Task: estimate the r2SCAN shifted to the HSE06 gap with spin–orbit coupling result for rubidium yttrium bismuth sulfide (Rb₃YBi₂S₆) (C2/m, #12).
Answer: calculated offset of the absorption onset above the band gap 0.27 eV, direct optical absorption onset E_onset at 10 μm⁻¹ 2.58 eV, α at 589 nm (direct transitions only) 0.00 per μm and maximum theoretical PV efficiency for a 0.5-micrometer-thick absorber (direct absorption only) 13.2 %

Q: What does r²SCAN give for NiCr2S4 (Fd-3m)?
A: The L* is 63, the redness (a*) is -3, the CIELAB b* is -1 and the C*ab is 3.

Q: What does r²SCAN give for Ti3Ge (Pm-3n)?
A: The volume dependence of the magnetic moment, ∂ln m/∂ln V is 1.51 and the bulk modulus is 129 GPa.

Task: estimate the r2SCAN+rVV10 result for silver mercury chloride (Ag₃Hg₂Cl₈) (C2/m, #12).
Answer: net μ_spin (SOC) 0.40 μB per formula unit